ordered MoS1.2Se0.8 (space group Cm), atomically thin sheet, 2 ML; HISS; E_vac − E_CBM: 4.2 eV
Ba2 O2 Se1 Te1 Zn2 (space group P3m1), (11-20) surface, 10.5 Å slab; r2SCAN; E_vac − E_CBM: 1.9 eV
LuSeO3F (space group P21/m), (010) surface, 13.8 Å film; r2SCAN (remark: doubtful: the cells may differ in a second way, such as a distortion that only some of them made, so their differences needn't come from the stated change); E_vac − E_CBM: 2.6 eV
F12 Mn1 Ta2 (space group P-1), atomically thin sheet, 1L; SOGGA; E_vac − E_CBM: 4.1 eV
Bi1 La1 O4, thin film exposing the (001) face, slab thickness of about 10 Å, surface indexed in the ordered cell; HSE06; E_vac − E_CBM: 4.8 eV
Cd2Zn2S3Se (space group R3m), (11-20) surface, 6.0 Å film; r²SCAN+D4; E_vac − E_CBM: 3.8 eV
Bi1 Sb1 Se1 Te2 (space group R-3m), atomically thin sheet, 2 ML; rVV10; E_vac − E_CBM: 4.9 eV
ordered PbSe0.75Te0.25 (space group Imm2), (100) surface, 15.5 Å slab; r2SCAN; E_vac − E_CBM: 3.8 eV
Cs2 Sb1 Tl1 (space group Imm2), (100) surface, 13.8 Å slab; HISS+SOC; E_vac − E_CBM: 1.5 eV
O2 Sn1 Zn1 (space group Pm), (010) surface, 5.1 Å slab; HSE03; E_vac − E_CBM: 3.3 eV
Br4 Cu2 K1 Li1 (space group I222), (001) surface, 12.5 Å slab; PBEsol+D3(BJ); E_vac − E_CBM: 3.2 eV
Ba2 Na1 O6 Ru1, thin film exposing the (110) face, thickness ≈ 12 Å, N substituted for the outermost O; HSE06 (remark: doubtful); E_vac − E_CBM: 4.0 eV